Simulation summary

Crystal; System; Functional; Remark; Result
(100) slab in vacuum with 8 cation layers cleaved from bulk rock-salt AlN (space group Fm-3m); 2×2 cell, with 2 HF taken up on each face per 32 Å² cell; PBEsol on r2SCAN+rVV10 geometries; "not checked against measurements; it may have no barrier to the lower form; only metastable"; "surface energy (mean of both faces, relative to the crystal and free HF at 0 K) 0.16 J/m2; energy relative to the bulk wurtzite (P63mc) phase and free HF at 0 K 227.7 meV per cation; energy change from the bare film (per HF taken up, negative if favorable) -1.368 eV"
amorphous In-Ga-Zn oxide (In:Ga:Zn = 10:1:1); O atom (bonded to 4 In at 2.17 to 2.28 Å), defect-free, quenched sample 6; r2SCAN with semicore states; "such values missed their lab check; a learned potential made the glass"; quadrupole coupling C_Q of ¹⁷O -2.00 MHz
gaseous InMe2(NH3); name: amminedimethylindium; binary-encounter-Bethe (BEB) theory on G0W0 levels//ωB97X-D3(BJ); not checked against measurements; electron energy at the peak of the ionization cross section 70 eV
ZnF₂(110) slab with one more ZnF₂ unit; reaction Zn* + 2 F* + HBr(g) → ZnFBr(g) + HF(g) at the added Zn atom (originally bonded to 5 F), 1.65 nm² cell; HSE06-D3(BJ)//r2SCAN+rVV10; r2SCAN+rVV10 missed its lab check on which materials etch; overall reaction energy per atom removed 1.23 eV